First-principles data

[PBEsol] Sr2CP2BrI (Cm): average electron effective mass = 1.72 m0
[rev-vdW-DF2] Nb6ReAl (Pm-3, no. 200) (remark: doubtful: it includes the strain energy of another functional's geometry): formation enthalpy = -0.19 eV/atom